[r2SCAN+rVV10] HfPtS2Te2, atomically thin sheet: workfunction = 4.66 eV
[PW91] CrNbSe4, atomically thin sheet: workfunction = 5.33 eV
[DFT-LDA] GeSb2Se4, atomically thin sheet, +2% uniaxial strain in its plane, at right angles to a shortest lattice vector, other dimensions held (remark: doubtful): workfunction = 4.97 eV
[DFT (PBEsol)] VSn2PtS8, atomically thin sheet, +0.8% biaxial strain in its plane: workfunction = 6.20 eV
[MS2] TaWTe4, atomically thin sheet, -2% biaxial strain in its plane: workfunction = 4.94 eV
[DFT (r2SCAN)] TaMoS4, atomically thin sheet, +1.5% biaxial strain in its plane: workfunction = 6.14 eV
[DFT (r2SCAN)] GeSc2Te4, atomically thin sheet, +2.4% biaxial strain in its plane (remark: doubtful): workfunction = 4.87 eV
[DFT (PBEsol)] CoNiBr4, atomically thin sheet: workfunction = 5.74 eV
[DFT (PBEsol)] NbOS, atomically thin sheet, +1.2% biaxial strain in its plane: workfunction = 6.05 eV
[DFT (PBEsol)] HfSTe, sheet, +1.2% biaxial strain in its plane (remark: doubtful): workfunction = 4.68 eV
[RPBE] WMoO6, sheet (remark: doubtful): workfunction = 7.68 eV
[DFT (PBE)] MoReS2Se2, atomically thin sheet, -0.8% biaxial strain in its plane: workfunction = 4.33 eV
[DFT (PBE)] GeYSbTe4, atomically thin sheet (remark: doubtful): workfunction = 3.63 eV
[rSCAN] LuTaS2Se2, atomically thin sheet, -0.5% biaxial strain in its plane (remark: doubtful): workfunction = 5.86 eV
[PBE+SOC] WSSe, sheet (remark: doubtful): workfunction = 4.93 eV
[DFT (PBE)] VSnS2Se2, atomically thin sheet: workfunction = 5.68 eV
[DFT (r2SCAN)] TaNbS2Se2, atomically thin sheet, -0.8% biaxial strain in its plane: workfunction = 5.04 eV
[DFT (PBEsol)] AlTaSe2Te2, sheet, +1.5% uniaxial strain along a shortest lattice vector (remark: doubtful): workfunction = 4.89 eV
[DFT (PBE)] SnTe2 (tin ditelluride), atomically thin sheet: workfunction = 5.12 eV
[DFT-LDA] GeSSe, sheet: workfunction = 5.78 eV
[DFT (PBE)] VSnSe3S, atomically thin sheet: workfunction = 5.46 eV
[DFT (PBEsol)] C (carbon), atomically thin sheet, -2.4% biaxial strain in its plane (remark: doubtful): workfunction = 4.10 eV
[DFT (r2SCAN)] TaSe2 (tantalum diselenide), atomically thin sheet, +1.5% uniaxial strain along a shortest lattice vector, other dimensions held: workfunction = 5.57 eV
[DFT (PBE)] HfSnS2Se2, atomically thin sheet (remark: doubtful): workfunction = 5.87 eV
[DFT (r2SCAN)] GaSbSe3, atomically thin sheet: workfunction = 3.98 eV
[PBE+rVV10L] TaMoSe4, atomically thin sheet: workfunction = 5.43 eV
[DFT (PBEsol)] TiNI, sheet, +2% uniaxial strain along a shortest lattice vector: workfunction = 5.52 eV
[RPBE] SnMoSe4, atomically thin sheet, +2.4% uniaxial strain in its plane, at right angles to a shortest lattice vector: workfunction = 5.19 eV
[DFT (PBEsol)] ReSSe, atomically thin sheet (remark: doubtful): workfunction = 4.90 eV
[DFT (PBEsol)] MnNiSSe, sheet (remark: doubtful): workfunction = 4.15 eV
[DFT (PBE)] PbGeCTe, atomically thin sheet, +1% biaxial strain in its plane (remark: doubtful): workfunction = 3.26 eV
[AM05] RuFeCl6, atomically thin sheet (remark: doubtful): workfunction = 6.07 eV